Simulation summary

r2SCAN run on Er3AlC [Pm-3m], (210) surface finished: work function Φ = 3.08 eV
r2SCAN run on orthorhombic iron diboride (210) [Pnma], spin-restricted finished: work function Φ = 4.60 eV
r2SCAN run on tetragonal Nd₂ScSi₂ (201) [P4/mbm] finished: work function Φ = 3.51 eV
r2SCAN run on orthorhombic CaCu₆Ge₂ (010) [Cmcm] finished: work function Φ = 4.10 eV
r2SCAN run on hexagonal CaAgTl (112̄2) [P6̄m2] finished: work function Φ = 3.26 eV
r2SCAN run on Sc2MgGa2 [P4/mbm], (201) surface finished: work function Φ = 4.03 eV
r2SCAN run on Hf5BN4 [I4/m], (310) surface finished: work function Φ = 2.64 eV
r2SCAN run on tetragonal Mn₃FeCo₄ (110) [P4/mmm] finished: work function Φ = 4.52 eV